First-principles data

formula, space group, theory, result
orthorhombic Ga2Sc, #65, r²SCAN, mean Bader charge (Sc) 1.40 e; mean Bader charge (Ga) -0.70 e
tetragonal Pd2YZr, #123, r²SCAN, mean Bader charge (Y) 1.61 e; mean Bader charge (Zr) 1.64 e; mean Bader charge (Pd) -1.63 e
tetragonal Pt3RhSc2Si4, #115, r²SCAN, mean Bader charge (Sc) 1.68 e; mean Bader charge (Rh) -0.88 e; mean Bader charge (Pt) -2.22 e; mean Bader charge (Si) 1.05 e
trigonal H12Ni2Ra3, #164, r²SCAN, mean Bader charge (Ra) 1.48 e; mean Bader charge (Ni) 0.38 e; mean Bader charge (H) -0.43 e
trigonal AgTe2Tm, #164, r²SCAN+rVV10, mean Bader charge (Ag) 0.25 e; mean Bader charge (Tm) 1.76 e; mean Bader charge (Te) -1.00 e
tetragonal MoNb14V, #123, r²SCAN, mean Bader charge (Nb) 0.03 e; mean Bader charge (V) 0.22 e; mean Bader charge (Mo) -0.71 e
monoclinic La4S2SbSn, #10, r²SCAN+rVV10, mean Bader charge (La) 1.57 e; mean Bader charge (Sn) -1.70 e; mean Bader charge (Sb) -1.63 e; mean Bader charge (S) -1.48 e
orthorhombic In2Mg3Rh3, #47, r²SCAN, mean Bader charge (Mg) 1.55 e; mean Bader charge (Rh) -1.48 e; mean Bader charge (In) -0.11 e